Computed values

optB88-vdW predicts that the (010) surface of ZrTe2 [C2/m] (11.6 Å film) has a vacuum work function of 4.8 eV.
PBEsol gives a thin (001)-oriented layer of BiAuO₂ (film thickness ~12 Å, plane indexed on the ordered lattice, Y replacing the outermost Bi atoms) an electron affinity χ of 2.7 eV.